Simulation summary

At the r2SCAN+rVV10//rev-vdW-DF2 level, the reaction AlH3(N(CH3)3)* → AlH2(N(CH3)3)* + H* on Al/Rh-terminated RhAl(110) precovered with 15.8 Rh per nm² (1.01 nm² cell) (remark: the same calculation in rev-vdW-DF2 missed its lab check on clean surfaces' barriers) shows a transition-state energy referenced to the vapour-phase reactant of -4.23 eV.
At the RPBE//rev-vdW-DF2 level, the reaction TiCpCl3* → Ti(cyclo[CCHCHCHCH])Cl3* + H* on Si-terminated C54-TiSi2(111) precovered with 3.3 (Cp) per nm² (1.82 nm² cell) (remark: a lower path may have been missed) shows a transition-state energy referenced to the vapour-phase reactant of 3.38 eV.
At the rev-vdW-DF2 level, the reaction MoHCp(CO)3* → MoH(CO)3* + (Cp)* on Mo(110) precovered with 9.1 NH per nm² (1.75 nm² cell) (remark: this method missed its lab check on clean surfaces' barriers; the layer has a lower arrangement that the search missed; the barrier may be far too high, as the path may not begin at the reactant's lowest pose; only an estimate, as no saddle converged) shows a transition-state energy referenced to the vapour-phase reactant of -1.09 eV.
At the RPBE//rev-vdW-DF2 level, the reaction Ru(cymene)(tmm)* → Ru(tmm)* + cymene* on Ru(0001) precovered with 5.0 H per nm² (1.59 nm² cell, cymene: p-cymene, tmm: trimethylenemethane) (remark: the search may have missed a lower arrangement of the layer; any barrier to entering the layer is left out; the saddle is mainly another motion than the bond's breaking) shows a transition-state energy referenced to the vapour-phase reactant of 1.98 eV.
At the r2SCAN+rVV10//rev-vdW-DF2 level, Si3H8(ads) → SiH3SiH2(ads) + SiH3(ads) on the Si-terminated (111) surface of NiSi2 at a CO precoverage of 7.8 nm⁻² (1.15 nm² cell) (remark: the same calculation in rev-vdW-DF2 missed its lab check on clean surfaces' barriers; the layer has a lower arrangement that the search missed; counts from the reactant's rearranged layer; the top may be too high, as its layer is in a higher form than the reactant's; the layer is metastable; only an estimate, as no saddle converged) shows a transition-state energy referenced to the vapour-phase reactant of 1.08 eV and a transition-state energy relative to that on the clean surface, both referenced to the gas phase of 0.72 eV.
According to RPBE//rev-vdW-DF2, the surface reaction Pt(acac)2(ads) → Pt(CH3C(O)CHC(CH2)O)(acac)(ads) + H(ads) on Pt(111) (acac: acetylacetonate) has a transition-state energy referenced to the vapour-phase reactant of 1.71 eV.
According to optB88-vdW//rev-vdW-DF2, the reaction Si2Cl6* → 2 SiCl3* on Ni/Si-terminated NiSi(111) precovered with 1.9 (Cp) per nm² (1.54 nm² cell) (remark: the same calculation in rev-vdW-DF2 missed its lab check on clean surfaces' barriers; the barrier may be too low, as DFT didn't follow the whole path; DFT didn't follow the whole path) has a transition-state energy referenced to the vapour-phase reactant of -0.26 eV.
At the r2SCAN+rVV10//rev-vdW-DF2 level, the decomposition of SiH3Cl* to SiH2Cl* + H* over silicon-terminated TaSi2(10-12) with preadsorbed bromine (7.9 atoms/nm²) (1.53 nm² cell) (remark: the same calculation in rev-vdW-DF2 missed its lab check on clean surfaces' barriers; the layer has a lower arrangement that the search missed; the surface itself rearranges; may include a further rebuilding of the surface) shows a transition-state energy referenced to the vapour-phase reactant of 0.83 eV.
According to RPBE//rev-vdW-DF2, SiH3Cl* ⟶ SiH2Cl* + H* on a 3.4 nm⁻² EtCp-precovered, Si-terminated CoSi2(111) surface (1.49 nm² cell) (remark: the layer has a lower arrangement that the search missed; DFT didn't follow the whole path) has a transition-state energy referenced to the vapour-phase reactant of 2.16 eV.
At the RPBE//rev-vdW-DF2 level, the reaction AlH3(N(CH3)3)* → AlH3* + N(CH3)3* on Ir(111) precovered with 6.8 Cl per nm² (1.03 nm² cell) (remark: only an estimate, as no saddle converged) shows a transition-state energy referenced to the vapour-phase reactant of -2.07 eV.
According to r2SCAN+rVV10//rev-vdW-DF2, the elementary step Pt(CH3)2(CO)2* → Pt(CH2)(CH3)(CO)2* + H* on the Pt-precovered (17.7 per nm²) Si-terminated PtSi(011) surface, axes b < a < c (1.58 nm² cell) (remark: the same calculation in rev-vdW-DF2 missed its lab check on clean surfaces' barriers; the surface itself rearranges; only an estimate, as no saddle converged) has a transition-state energy referenced to the vapour-phase reactant of -2.28 eV.
At the rev-vdW-DF2 level, the reaction Ni(CH2CHCH2)2* → Ni(CH2CHCH2)(CH2CHCH)* + H* on Ni-terminated δ-Ni2Si(100) (axes b < a < c) precovered with 22.9 Ni per nm² (1.05 nm² cell) (remark: this method missed its lab check on clean surfaces' barriers; the program warned about an electronic state) shows a transition-state energy referenced to the vapour-phase reactant of -3.23 eV and a transition-state energy relative to that on the clean surface, both referenced to the gas phase of -0.94 eV.